First-principles data

monoclinic zirconium oxide in #14, osmium dopant on a zirconium site (Os_Zr), charge +1, spin 3/2, about C1 symmetry, nucleus: Zr with 7 O at 2.04 to 2.35 Å, 3.38 Å from the atom with the most spin; r²SCAN on HSE06 geometries (remark: hardly checked against measurements for such a metal; the isotropic part is numerically unsure by about 3 MHz; the isotropic part lacks core polarization; in a test radical the isotropic part was over 25% off the all-electron value); isotropic ⁹¹Zr hyperfine coupling a -5.30 MHz
ordered Hf0.5Zr0.5O2 in #7, manganese dopant on a hafnium site (Mn_Hf), polar orthorhombic phase, Hf and Zr in alternate (001) planes, charge 0, spin 3/2, about C1 symmetry, nucleus: Zr with 7 O at 2.03 to 2.31 Å, 3.38 Å from the atom with the most spin; r²SCAN on HSE06 geometries (remark: hardly checked against measurements for such a metal; the isotropic part is numerically unsure by about 3 MHz; the isotropic part lacks core polarization; in a test radical the isotropic part was over 25% off the all-electron value); isotropic ⁹¹Zr hyperfine coupling a -2.80 MHz
zircon (ZrSiO4), fluorine dopant on an oxygen site (F_O), charge 0, spin 1/2, about Cs symmetry, nucleus: Zr with 7 O at 2.06 to 2.28 Å and 1 F at 2.28 Å, 3.91 Å from the atom with the most spin; HSE06 (remark: hardly checked against measurements for such a metal; this charge is never the stable one; much of the isotropic part may be the PAW potential's error; the isotropic part is numerically unsure by about 3 MHz; the orbital term is left out, and may be large; the isotropic part lacks core polarization); isotropic ⁹¹Zr hyperfine coupling a 7.99 MHz
polar orthorhombic hafnium dioxide in #29, silicon dopant on a hafnium site next to a zirconium dopant on a hafnium site (Si_Hf–Zr_Hf), charge -1, spin 1/2, about C1 symmetry, nucleus: Zr with 7 O at 2.06 to 2.26 Å, part of the defect, 3.26 Å from the atom with the most spin; HSE06 (remark: the isotropic part is numerically unsure by about 3 MHz; the electron may be partly the host's own; the isotropic part lacks core polarization); isotropic ⁹¹Zr hyperfine coupling a 2.01 MHz